Calculated properties

LAK predicts that Ca₂TiSnO₆ (P4/mmm) (remark: doubtful: it includes the strain energy of another functional's geometry) has a formation enthalpy of -2.91 eV atom⁻¹.

GGA-PBEsol predicts that MgCuZn (Imma) has a D(E) averaged from about 0.2 eV below to about 0.2 eV above EF of 0.240 states/eV per atom.

vdW-DF-cx gives H₂SO₃ (P1) a conduction-band effective mass of 1.59 m₀.

Stillinger-Weber (force field) predicts that Zn3SSe2 (P3m1) (+1% uniaxial strain along [1-100]) has a volume per atom of 21.9 Å3/atom.

WC gives LiS (lithium disulfide) (P6₃/mmc) a calculated electronic band gap of 0.94 eV.

r²SCAN predicts that ordered CdS₀.₆Se₀.₄ (I4̄m2) has a lattice parameter a of 4.236 Å, a lattice parameter c of 29.84 Å, a density of 5.063 g/cm3 and a ⟨dNN⟩ of 2.582 Å.

GGA-PBEsol predicts that a nanosheet of Ge₂PBr (+1.2% biaxial strain in its plane) has a conduction band minimum below the vacuum level of 4.55 eV.

GGA-PBE gives MoCo₂ (Fd3̄m) (on the lattice of TaCo2) a ⟨dNN⟩ of 2.512 Å and a ⟨dNN⟩ (Mo site, 16-fold coordination) of 2.817 Å.

GGA-PBE predicts that Pb₂BiTaO₆ (Amm2) has a lattice parameter a of 8.110 Å, a b-axis lattice constant of 6.394 Å, a lattice parameter c of 6.906 Å, a density of 8.350 g/cm3, a ⟨dNN⟩ of 2.079 Å and a min. Ta–1NN distance of 1.846 Å.

LDA predicts that Sn₂PtSe₆ (P3̄m1) (+2.4% uniaxial strain along [11-20]) has a volume per atom of 23.1 Å3/atom.

GLLB-SC predicts that Ca₂PI (R3̄m) (+2.4% uniaxial strain along [11-20]) has a harmonic mean of the directional hole effective masses of 0.831 m₀.

r²SCAN predicts that CdMnFeO4 (Pnma) has a calculated E_CBM − E_VBM over the mesh k-points only (may exceed the true Eg, taken as 0 if below 0.1 eV) of 0.36 eV.